First-principles data

MoO(OH)I$_2$ + H → MoOI$_2$ + H$_2$O reaction with all species adsorbed on Mo(321) | rev-vdW-DF2 (remark: this method puts whole depositions too far uphill; a bond is so stretched that an adsorbate may be little more than its pieces) | reaction energy E$_{rxn}$, non-interacting separate adsorbates 1.08 eV